First-principles data

crystal & method & remark & segregation energy relative to the most stable site in bulk Cu (negative = favourable) [eV] \\
\hline
O grain boundary diffusion along the Σ9 (221)[1-10] symmetric tilt boundary in fcc Cu & DFT-PBEsol & the same calculation in r2SCAN missed its lab check & -0.98 \\